At the r²SCAN+rVV10 level, the CsAsTe(101) surface (P$\bar{4}$2$_{1}$c, #114) shows a surface energy per unit area of 0.21 J/m2.